{"compound": "SnIrO4", "space_group": "I41md", "system": "(110) surface, 4.6 Å film", "method": "DFT (PBEsol)", "density of states within about 0.2 eV of the Fermi level [states/eV per atom]": 0.781}
{"compound": "trigonal Pb₃CSe", "space_group": "P3m1, No. 156", "system": "2D sheet, 1 monolayer", "method": "LDA (VWN)", "density of states within about 0.2 eV of the Fermi level [states/eV per atom]": 0.439}
{"compound": "MoP", "space_group": "P-6m2", "system": "(11-20) surface, 9.6 Å film", "method": "DFT (r2SCAN)", "density of states within about 0.2 eV of the Fermi level [states/eV per atom]": 0.810}
{"compound": "LaCu₂In", "system": "(110) thin film, ≈7 Å thick, In → Pd substitution at the outermost In sites", "method": "revPBE", "density of states within about 0.2 eV of the Fermi level [states/eV per atom]": 0.485}
{"compound": "TiPtSTe3", "space_group": "Pm", "method": "DFT-LDA", "remark": "doubtful", "density of states within about 0.2 eV of the Fermi level [states/eV per atom]": 0.220}
{"compound": "orthorhombic NbMo₂", "space_group": "Fmmm, No. 69", "system": "(100)-oriented surface, 4.8-Å-thick slab", "method": "DFT (r2SCAN)", "density of states within about 0.2 eV of the Fermi level [states/eV per atom]": 1.360}
{"compound": "tetragonal Nb₂VCN₂", "space_group": "I4/mmm, No. 139", "system": "(110)-oriented surface, 4.3-Å-thick slab", "method": "DFT (r2SCAN)", "density of states within about 0.2 eV of the Fermi level [states/eV per atom]": 0.540}
{"compound": "cubic Be₂MnCo", "space_group": "Fm3̄m, No. 225", "method": "DFT (PBE)", "density of states within about 0.2 eV of the Fermi level [states/eV per atom]": 0.396, "mean Fermi velocity [10⁵ m/s]": 4.644, "spin polarisation near the Fermi level [%]": -27.28, "largest spin moment on one atom [μB]": 2.579}
{"compound": "orthorhombic ordered RhSi₀.₅Ge₀.₅", "space_group": "Pmc2₁, No. 26", "system": "(010)-oriented surface, 12.9-Å-thick slab", "method": "DFT (r2SCAN)", "density of states within about 0.2 eV of the Fermi level [states/eV per atom]": 0.306}
{"compound": "Mg3ZnIn2", "space_group": "P-62m", "system": "(010) surface, 14.9 Å film", "method": "DFT (r2SCAN)", "density of states within about 0.2 eV of the Fermi level [states/eV per atom]": 0.350}
{"compound": "trigonal TaCo₂Cu", "space_group": "P3m1, No. 156", "system": "(112̄0)-oriented surface, 5.3-Å-thick slab", "method": "DFT (PBE)", "density of states within about 0.2 eV of the Fermi level [states/eV per atom]": 1.099, "spin polarisation near the Fermi level [%]": -23.92, "largest spin moment on one atom [μB]": 1.710}
{"compound": "dhcp Ag", "system": "(0001)-oriented surface, 16.3-Å-thick slab", "method": "PBE+D4", "remark": "doubtful: the k-mesh, or the interpolation on it, may be too coarse", "density of states within about 0.2 eV of the Fermi level [states/eV per atom]": 0.285}